At the DFT-r2SCAN level, Mn at the coincidence boundary between Rh (111) and Ti (0001) (one solute atom per 1.00 nm², matched at 16:13 surface cells, rotated by 13.9°, Ti strained by 1.6% and 1.6%) (remark: not checked against measurements; an idealized interface, with no sites tried inside the Ti) shows an impurity segregation energy from substitutional solution in bulk rhodium, energetically most favourable site (negative if bound) of -0.04 eV.
According to r²SCAN ΔSCF on r²SCAN+rVV10 geometries, a Cl atom (in Cl3OW; bonded to W, and to Ir of the surface; one of 3 alike) of reacted WOCl4 (split into Cl3OW (on Ir and O) and Cl (on Ir)) on Ir(111) slab with a p(2×2) array of O adatoms in threefold fcc positions (¼ monolayer) (coverage 0.98 per nm²) (remark: not checked against measurements; other products may be lower) has a Cl 2p3/2 BE shift (after adding the work function of the surface without adsorbates, reference: Cl attached to W in WOCl4 vapor) of -1.60 eV, a Cl 2p3/2 BE shift, initial-state part (adsorbate-free surface WF added, reference: Cl bonded to W in gas-phase WOCl4) of 0.86 eV and a Cl 2p3/2 BE shift due to final-state effects, referenced to Cl bound to W in WOCl4 vapor (WF of the adsorbate-free surface added to the BE) of -2.46 eV.
According to PBEsol on HSE06 geometries, substitutional Zn in carbon (Fd-3m) (charge 0, spin 1, about C2v symmetry, nucleus: C with 3 C at 1.49 to 1.50 Å and 1 Zn at 1.84 Å, with the most spin, mean of 2 alike) has an isotropic ¹³C hyperfine coupling constant of 20.1 MHz, a dipolar part of the ¹³C hyperfine interaction, (A∥ − A_iso)/2 of 20.9 MHz and a Voronoi spin population of the atom of 0.344 electrons.
At the LAK on r²SCAN geometries level, an O atom (bonded to 2 Ga and 2 Zn at 1.88 to 2.14 Å) in amorphous Ga-Zn oxide (Ga:Zn = 2:1) (defect-free, quenched sample 6) (remark: such values missed their lab check; a learned potential made the glass) shows a ¹⁷O quadrupole coupling constant (C_Q) of -3.80 MHz.
At the r²SCAN+rVV10 level, a top Zr atom (originally bonded to 6 F; already out on the surface, 6.4 Å from its lattice site) carrying 2 NH2 (the surface has 2 F fewer) on fluorinated (-111)-oriented slab of monoclinic ZrO2 with 18.0 × 10¹⁴ fluorine atoms per cm² (in a rebuilt form of the surface, 1.33 nm² cell) (remark: a state may be metastable; includes a rearrangement of the surface; the surface has many rebuilt forms, and lower ones may exist; the surface is metastable, as it has a lower form) shows a Bader partial charge on the zirconium atom of 2.71 e, a total net charge on the ligands (Bader) of -1.02 e, a displacement of the Zr atom toward the vacuum of -2.62 Å, a minimum Zr-surface bond length of 2.09 Å and a remaining surface coordination of the Zr atom, ligands excluded of 5.
At the HSE06 on r²SCAN+rVV10 geometries level, AlN with 33.3% cation-site Y doping in the layered-hexagonal (h-BN-type) phase, layers held planar (clamped to the wurtzite phase's (0001) plane at -3% biaxial strain, one quasi-random Al32Y16N48 cell) (remark: not checked against measurements) shows a valence band maximum relative to that of the wurtzite film, aligned at the anions of 0.61 eV and a lowest unoccupied eigenvalue with the wurtzite film's set to zero (anion alignment) of -0.81 eV.
At the rev-vdW-DF2 level, an ordered monolayer of the sulfonic acid C18H38O3S (R-SO3H → RSO3* + ½ H2, R = octadecyl) on bare Ag(111) surface (3.47 molecules per nm², 1 per cell) (remark: not checked against measurements) shows a SAM formation energy per molecule vs the unfunctionalized surface and gas-phase precursor (negative if exothermic) of -2.22 eV, a SAM formation energy per area vs the unfunctionalized surface and gas-phase precursor (favorable when negative) of -7.7 eV/nm² and a Φ_bare of 4.81 eV.
At the DFT-HSE06 level, a near-interface C dangling bond (three C–Si back bonds) in polar-face 4H-SiC/SiO2 after Cl addition (0.9 Å into the 4H-SiC from interface 2, the C face, (000-1), of 4H-SiC against SiO2) (remark: one site in one model; the site was built around H, so may be tight; a lower structure may be missing; not checked against measurements) shows a passivation reaction energy referenced to Cl2 molecules, with the Fermi level at midgap of 4H-SiC (negative = exothermic) of 0.56 eV and a passivation energy ΔE_pass with HCl as precursor and 1/2 H2 as by-product (negative = exothermic), EF at midgap of 4H-SiC of 1.54 eV.
At the transition-state theory with Eckart tunneling on ωB97M-V//ωB97X-D3(BJ) level, Hf(CH3O)4 + N2H4 → Hf(NH2NH)(CH3O)3 + CH3OH (gas-phase protonolysis) (remark: this method missed its lab check on rates) shows a log₁₀[k∞(100 °C)/(cm³ molec⁻¹ s⁻¹)] of -15.5, a log₁₀[k∞(200 °C)/(cm³ molec⁻¹ s⁻¹)] of -15.1, a log₁₀[k∞(300 °C)/(cm³ molec⁻¹ s⁻¹)] of -14.8 and a log₁₀[k∞(400 °C)/(cm³ molec⁻¹ s⁻¹)] of -14.6.
According to G0W0@ωB97X-D3(BJ)//ωB97X-D3(BJ), gaseous RhCp(C2Me2)(CO) (name: (2-butyne)(carbonyl)(cyclopentadienyl)rhodium) (remark: not checked against measurements) has an ionisation energy of occupied level 1, counted from the highest, degenerate levels grouped of 7.2 eV, an ionisation energy of occupied level 2, counted from the highest, degenerate levels grouped of 7.9 eV, an ionisation energy of occupied level 3, counted from the highest, degenerate levels grouped of 8.1 eV, an ionisation energy of occupied level 4, counted from the highest, degenerate levels grouped of 9.0 eV, an ionisation energy of occupied level 5, counted from the highest, degenerate levels grouped of 9.2 eV and an ionisation energy of occupied level 6, counted from the highest, degenerate levels grouped of 10.2 eV.
According to DFT-HSE06, a complex of substitutional Mg on the Hf site and substitutional Ta on the Hf site in polar orthorhombic hafnium oxide (Pca2_1) (charge 0, spin 1/2, about C1 symmetry, nucleus: O with 3 Hf at 2.05 to 2.15 Å, 2.76 Å from the atom with the most spin) (remark: this charge is never the stable one; the electron may be partly the host's own) has a ¹⁷O A_iso of -5.36 MHz, an A_dip(¹⁷O) (A∥ = A_iso + 2A_dip) of -4.36 MHz, a CQ(¹⁷O) of 2.35 MHz, an EFG asymmetry parameter η of 0.67, a Voronoi spin population of the atom of 0.022 electrons and a spin-up minus spin-down s occupation in the atom's PAW sphere of 0.001 electrons.
At the ωB97M-V//ωB97X-D3(BJ) level, the gas-phase dissociative electron attachment e⁻ + Cr(CO)5(N2) → Cr(CO)4(N2)⁻ + CO (remark: not checked against measurements; the double hybrid and the other functionals disagree) shows a thermochemical onset at 0 K of -0.11 eV.